cubic Co<sub>15</sub>AuGa<sub>16</sub> intermetallic (Fm-3m, No. 225)
functional: r2SCAN
net magnetization: 0.01 μB per atom

rhombohedral NiAl<sub>6</sub>TiO<sub>12</sub> (nickel aluminum titanium oxide) (R-3, No. 148)
functional: r2SCANh
remark: the magnetic order is undecided
net magnetization: 0.00 μB per atom

hexagonal CeZr<sub>3</sub>C<sub>2</sub>N<sub>2</sub> (P6<sub>3</sub>mc, No. 186)
functional: r2SCAN
remark: the magnetic order is undecided
net magnetization: 0.04 μB per atom

tetragonal BaSr<sub>2</sub>RhPd<sub>2</sub>B<sub>3</sub>N<sub>3</sub> (P-4m2, No. 115)
functional: r2SCAN
net magnetization: 0.00 μB per atom